{"formula": "V_O with added N near the a-HfO2/a-In2O3 interface", "case": "0.0 angstroms inside the HfO2 (amorphous) from interface 1", "xc": "HSE06 hybrid DFT", "remark": "one site in one model; one charge is only metastable; this method missed its lab check", "transition level above valence band of amorphous In2O3 (+1/0) [eV]": 2.06}